Simulation summary

ThIr2H2 (space group P6/mmm) | r²SCAN+rVV10 | density 15.64 g/cm³ | energy above competing phases 46 meV/atom | cohesive energy 5.82 eV/atom | states at Fermi level 0.30 per eV per atom
KSiN2H (space group Pca2_1), (0 1 0) slab | r²SCAN+rVV10 | ionization energy 1.43 eV
GaRhCl6 (space group Pnn2), spin-restricted | DFT (r2SCAN) | density 3.66 g/cm³ | cohesive energy 3.04 eV/atom
Tl3AgO2F4 (space group P2_1/m) | r²SCAN+rVV10 | magnetic moment 0.00 μB per atom
B4AsP3 (space group I-42m) | DFT (r2SCAN) | bulk modulus 162 GPa
Cs2CuHS2 (space group P21/m) | DFT (r2SCAN) | density 3.33 g/cm³ | energy above competing phases 24 meV/atom | cohesive energy 3.15 eV/atom
Zr on nitride planes Al·Al·Al·Al·Al·Al·Al·Al·Al·Al·Al on GaN at −2.4% strain, In in channel plane 2 | LDA (remark: planes in order from the GaN) | mean barrier height 1.65 eV | least buckling of a nitride plane 0.58 Å | depth of the electron gas 3.42 Å | subband splitting 1.15 eV
LaIrSn (space group P-62m) | DFT-PBE | volume 23.4 Å³ per atom
Rb4SnO4 (space group P-1) | hybrid DFT (HSE06) | calculated least direct gap 3.87 eV
PbI2 (space group P63/mmc) | hybrid DFT (HSE06) | calculated least direct gap 3.02 eV; vs experimental value: PbI2 (2H, P-3m1): band gap = 2.55 eV (series limit of Wannier exciton lines, optical absorption)
Mo3Ge4Si2 (space group I4/mmm) | DFT (r2SCAN) | volume 15.0 Å³ per atom
ordered In0.5Al0.5I2 (space group I-4), (1 0 0) slab, atoms: as cut | r²SCAN+rVV10 | ionisation energy by the slab's functional 6.51 eV | electron affinity by the slab's functional 3.42 eV
Au2ZrGa (space group Fm-3m), (3 3 1) slab | DFT (r2SCAN) | surface energy 1.04 J/m²
ZrO2: monoclinic ZrO2 with 2 Cl and 1 F added, and 2 O removed, in charge state +1, structure c04901 | PBEsol | energy from the start -1.60 eV
RbKLiP (space group P-3m1) | r²SCAN+rVV10 | formation energy -0.43 eV per atom
YCo2B2 (space group I4/mmm), (001) surface, another cut, no spin | DFT (r2SCAN) | work function 2.17 eV
RbKWO4 (space group C2/m) | hybrid DFT (HSE06) | calculated least direct gap 6.33 eV
Cs2PdCl4 (space group I4/mmm), (301) surface | r²SCAN+rVV10 | surface energy 0.21 J/m²
BaAuSi (space group P6_3/mmc) | DFT-PBE | magnetic moment 0.00 μB per atom
KZnP (space group P-6m2), gap: HSE06, wavelength: 589, thickness: 500 | DFT (r2SCAN) | calculated Kane energy of the transition across the least direct gap 5.04 eV
URh2Cd2 (space group I4/mmm) | DFT (r2SCAN) (remark: the magnetic order is undecided) | lead of parallel spins over the best other order 1 meV per magnetic atom
Tm2Cu2In (space group P4/mbm) | DFT (r2SCAN) | density 9.60 g/cm³ | energy above competing phases -40 meV/atom | states at Fermi level 0.71 per eV per atom
K3TiF7 (space group R-3m) | DFT (r2SCAN) | magnetic moment 0.00 μB per atom
ZrNiGa (space group P-62m) | DFT (r2SCAN) | density 7.82 g/cm³ | cohesive energy 5.09 eV/atom | states at Fermi level 0.29 per eV per atom